Calculated properties

r2SCAN predicts that Ba7Ir12B12 (space group R-3m) has a net spin moment (with spin-orbit coupling) of 0.90 μB per formula unit. r2SCAN gives ScHfFe4 (space group F-43m) a site moments (Sc) of -0.64 μB, a site moments (Hf) of -0.71 μB and a site moments (Fe) of 2.48 μB. r2SCAN gives Ag4GeP10 (space group R3m) a mean Bader charge (Ag) of 0.16 e, a mean Bader charge (Ge) of 0.48 e and a mean Bader charge (P) of -0.11 e. r²SCAN+rVV10 gives Zn2KRbAsP (space group P3m1) a field gradient Vzz (P) of -2.83 ×10²¹ V/m² and a field gradient's asymmetry (P) of 0.00. r2SCAN gives Ca2Cu2Ga3 (space group C2/m) a states at the Fermi level of 0.36 per eV per atom. r2SCAN predicts that Sc7C2Bi3 (space group Cmmm) has a mean Bader charge (Sc) of 1.45 e, a mean Bader charge (C) of -2.37 e and a mean Bader charge (Bi) of -1.81 e. r2SCAN gives Zn11YSi (space group C2/m) an interband ε2 (0.5 eV) of 75, an interband ε2 (0.75 eV) of 53, an interband ε2 (1 eV) of 49, an interband ε2 (1.25 eV) of 49, an interband ε2 (1.5 eV) of 49 and an interband ε2 (2 eV) of 41. r2SCAN predicts that Al2Rh2CoMnTi2 (space group P-4m2) has a magnetisation of 0.17 T and a spin polarisation at Fermi level of -28 %. r2SCAN predicts that La6WO12 (space group R-3) has a hole mass (in the ab plane) of 4.5 m_e and a hole mass (along c) of 10 m_e. r2SCAN gives RuYLa2Ba (space group P4/mmm) an interband ε2 (0.5 eV) of 58, an interband ε2 (0.75 eV) of 40, an interband ε2 (1 eV) of 28, an interband ε2 (1.25 eV) of 23, an interband ε2 (1.5 eV) of 18 and an interband ε2 (2 eV) of 18. r2SCAN predicts that Cu6Ni6Sc (space group Immm) has a unscreened plasma energy of free electrons of 4.15 eV, a least unscreened plasma energy over polarisations of 3.62 eV, a lowest plasmon of 9.23 eV, a plasmonic quality −ε1/ε2 at 633 nm of 0.39, a sunlight absorbed by an opaque piece of 34 % and a daylight through a 10 nm film of 24 %. r2SCAN gives VNbSb4 (space group Cm) an elastic constant (C46) of 7.5 GPa. r2SCAN gives Au2ZnGa (space group P4/mmm) a volume of 16.5 Å³ per atom. r²SCAN+rVV10 gives C11H14Cl2F4N2OOs (space group P-1) a mean Bader basin volume (N) of 10.9 Å³, a mean Bader basin volume (H) of 4.6 Å³, a mean Bader basin volume (Os) of 12.4 Å³, a mean Bader basin volume (C) of 10.0 Å³, a mean Bader basin volume (O) of 20.6 Å³ and a mean Bader basin volume (Cl) of 29.6 Å³. r²SCAN shifted to the HSE06 gap predicts that K5ClF4 (space group R-3m) has a refractive index at long wavelengths of 1.45, an electronic permittivity of 2.10, a refractive index at 589 nm of 1.46, a birefringence at long wavelengths of 0.009, a birefringence at 589 nm of 0.010 and a Abbe number of 72. r2SCAN gives HfScAs2 (space group I41/amd) a mean Bader charge (Sc) of 1.63 e, a mean Bader charge (Hf) of 1.79 e and a mean Bader charge (As) of -1.71 e. r²SCAN+rVV10 gives Ga3Se4 (space group P-43m) a field gradient Vzz (Ga) of 0.16 ×10²¹ V/m², a field gradient's asymmetry (Ga) of 0.00, a quadrupole coupling size (Ga) of 0.671 MHz, a highest NQR line (Ga) of 0.336 MHz, a field gradient Vzz (Se) of -22.1 ×10²¹ V/m² and a field gradient's asymmetry (Se) of 0.00. r2SCAN predicts that YbPu(PO4)2 (space group C2) has a volume of 12.4 Å³ per atom. r2SCAN predicts that Re3Ba5O15F (space group P63cm) has a shear modulus of 23.7 GPa, a Young's modulus of 63.2 GPa, a Poisson ratio of 0.33, a density of 6.21 g/cm³, a hydrostatic bulk modulus of 61.1 GPa and a universal anisotropy index of 0.14. r²SCAN+rVV10 shifted to the HSE06 gap predicts that Na2TcI8 (space group C2/m) has a calculated onset above band gap of 0.42 eV, an onset of direct absorption at 10 per μm of 2.30 eV, a direct absorption at 589 nm of 1.7 per μm and an efficiency of an ideal solar cell 0.5 μm thick by direct absorption of 18.2 %. r2SCAN predicts that Ta2Ga3Al3 (space group P-4m2) has a plasma frequency of 1.88 eV, a rms Fermi velocity of 3.88 ×10⁵ m/s, a resistivity times mean free path of 62.8 ×10⁻¹⁶ Ω m², a lowest plasma frequency of 1.62 eV, a highest plasma frequency of 2.00 eV and a resistivity times mean free path along best axis of 58.2 ×10⁻¹⁶ Ω m². r²SCAN+rVV10 predicts that Ba2Sb (space group I4/mmm) has an electrons per atom (filled shells, Ba 5p) of 6.0, a band centre from the Fermi level (filled shells, Ba 5p) of -14.63 eV, an electrons per atom (filled shells, Sb 5s) of 1.8, a band centre from the Fermi level (filled shells, Sb 5s) of -8.94 eV, an electrons per atom (filled shells, Sb 5p) of 5.0 and a band centre from the Fermi level (filled shells, Sb 5p) of -2.17 eV. r²SCAN+U shifted to the HSE06 gap predicts that Ba3Ta2VO9 (space group P-3m1) has a refractive index at long wavelengths of 2.31, an electronic permittivity of 5.32, a refractive index at 589 nm of 2.65, a birefringence at long wavelengths of 0.038, a birefringence at 589 nm of 0.173 and an onset of direct absorption at 1 per μm of 2.38 eV. r²SCAN+rVV10 gives InLa3Sb (space group Fmmm) an electrons per atom (filled shells, La 5d) of 2.2, a band centre from the Fermi level (filled shells, La 5d) of -1.77 eV, an electrons per atom (filled shells, La 4f) of 0.2, a band centre from the Fermi level (filled shells, La 4f) of -1.26 eV, an electrons per atom (filled shells, In 5s) of 1.1 and a band centre from the Fermi level (filled shells, In 5s) of -5.45 eV. r2SCAN gives Zn6Cu3Rh (space group P21/m) a volume of 12.9 Å³ per atom. r2SCAN predicts that NbMnNi2 (space group P4/mmm) has a reflectance (450 nm) of 59 %, a reflectance (550 nm) of 61 %, a reflectance (633 nm) of 60 % and a reflectance (650 nm) of 59 %. r2SCAN gives Ni5CaP2 (space group Immm) an interband ε2 (3 eV) of 8.0 and an interband ε2 (5 eV) of 5.5. HSE06 predicts that TaFeZn2O6 (space group P21/m) has a calculated least direct gap of 3.78 eV and a calculated band gap with spin-orbit coupling of 3.74 eV. r2SCAN predicts that NiTi4C2 (space group Cmcm) has a states at the Fermi level of 0.48 per eV per atom. r2SCAN predicts that Sr3Zn4Sn2 (space group C2/m) has a field gradient Vzz (Sn) of 2.36 ×10²¹ V/m² and a field gradient's asymmetry (Sn) of 0.22. r2SCAN gives SnTa4B3 (space group P63/mmc) a nearest neighbours (Ta–B) of 2.23 Å and a nearest neighbours (Ta–Sn) of 2.95 Å. r²SCAN+rVV10 predicts that CrN4H10S2O8 (space group P-1) has a field gradient Vzz (Cr) of -2.87 ×10²¹ V/m², a field gradient's asymmetry (Cr) of 0.55, a quadrupole coupling size (Cr) of 10.4 MHz, a highest NQR line (Cr) of 5.45 MHz, a field gradient Vzz (S) of 1.67 ×10²¹ V/m² and a field gradient's asymmetry (S) of 0.53.